First-principles data

triclinic Ca48HfAl17(10-3) surface [#2] by r²SCAN -> work function 2.70 eV
orthorhombic Zr3S4 [#65] by r²SCAN -> elastic shear modulus 52 GPa, modulus of elasticity 133 GPa
hexagonal ordered Ta0.5Nb0.5V8N9 [#187] by GGA-PBEsol -> B_0 358 GPa
tetragonal ordered Hg0.75Zn0.25Te [#121] by r²SCAN+rVV10 -> {001} Wulff area fraction 14 %
rhombohedral La4RuGaTe2 [#166] by r²SCAN -> volume 31.6 Å3/atom
tetragonal FeGa(201) surface [#123] by r²SCAN -> work function 4.24 eV
monoclinic CsSc3S5 [#12] by r²SCAN+rVV10 -> Wulff-averaged surface energy 0.60 J m⁻², fraction of the Wulff shape covered by the predominant {hkl} family 32 %, flatness of the Wulff construction 1.14, elongation of the equilibrium crystal shape 1.01, ECS sphericity 0.90, formation energy E_f of 5 nm NPs -2.047 eV atom⁻¹
orthorhombic LiAgCdAl2S5 [#21] by r²SCAN+rVV10 -> ΔE_f -1.07 eV atom⁻¹
orthorhombic Nd7Ni6In2Sn(001) surface [#38] by r²SCAN -> surface energy per unit area 0.76 J m⁻²
rhombohedral Au2AlO2(01-15) surface [#166] by r²SCAN -> surface energy per unit area 1.28 J m⁻²
rhombohedral KSc4Zr3N8 [#166] by r²SCAN -> magnetic moment per atom 0.00 Bohr magnetons per atom
LaNiSi [P213], (110) surface, no spin by r²SCAN -> surface energy per unit area 1.23 J m⁻²
Ti2RuIr2GeSi [I212121], (112) surface by r²SCAN (remark: may be polar) -> surface energy per unit area 2.18 J m⁻²
rhombohedral ordered Sr0.4Ca0.6F2 [#166] by r²SCAN -> theoretical electronic band gap 7.31 eV
trigonal Mg2GeSe3 [#164] by r²SCAN -> magnetic moment per atom 0.00 Bohr magnetons per atom
Ce3O [P6322] by r²SCAN -> magnetic moment per atom 0.00 Bohr magnetons per atom